First-principles data

| Compound | Space group | System | Functional | Volume that one added F atom takes up [Å³] | Change of the cell's net moment with one F atom added [μB] |
|---|---|---|---|---|---|
| Sr2Pt4Si2As | I-4m2 | interstitial F | r2SCAN | 20.3 | 0.00 |
| ordered InAs₀.₇₅P₀.₂₅ | Pmm2, no. 25 | F interstitial | r2SCAN | 2.5 | 0.00 |